DFT results

At the HSE06 on r2SCAN geometries level, an O atom (bonded to 2 In and 2 Zn; 3.99 Å from the defect) at an O vacancy (charge 0; the missing O was bonded to 1 In and 3 Zn; nearest metals Zn at 1.7 Å, Zn at 1.9 Å, Zn at 2.0 Å, In at 2.6 Å and Zn at 3.1 Å) in a-In-Zn-O (cation ratio In:Zn = 1:5) (remark: such values missed their lab check; a learned potential made the glass; it may ionize in a larger cell) shows a ¹⁷O C_Q of -2.83 MHz.
At the HSE06 on r2SCAN geometries level, an O atom (bonded to 3 In and 1 Zn; 2.85 Å from the defect) at an O vacancy holding one H (charge +1; as H on metal; the missing O was bonded to 3 In; nearest metals In at 2.0 Å, In at 2.3 Å, In at 3.4 Å, In at 3.6 Å and In at 3.8 Å) in a-In-Zn-O (cation ratio In:Zn = 2:1) (remark: such values missed their lab check; a learned potential made the glass) shows a ¹⁷O C_Q of 3.69 MHz.
According to HSE06 on r2SCAN geometries, an O atom (bonded to 2 Ga and 1 Zn at 1.82 to 1.99 Å) (the higher in coupling of 2 such) in a-Ga-Zn-O (cation ratio Ga:Zn = 2:1) (defect-free, quenched sample 6) (remark: such values missed their lab check; a learned potential made the glass) has a ¹⁷O C_Q of 5.64 MHz.
According to LAK on r2SCAN geometries, an O atom (bonded to 1 In, 1 Ga and 1 Zn; 3.61 Å from the defect) at an O vacancy (charge +2; the missing O was bonded to 3 Ga and 1 Zn; nearest metals Ga at 2.1 Å, Ga at 2.3 Å, Ga at 2.3 Å, Zn at 2.4 Å and Ga at 3.0 Å) in amorphous oxide with a metal composition of In:Ga:Zn = 1:3:2 (remark: such values missed their lab check; a learned potential made the glass) has a ¹⁷O C_Q of 2.40 MHz.